At the DFT (PBEsol) level, BaCaZr2O6 [P4/mmm] (on the lattice of SrCaZr2O6) shows a calculated energy band gap of 3.2 eV.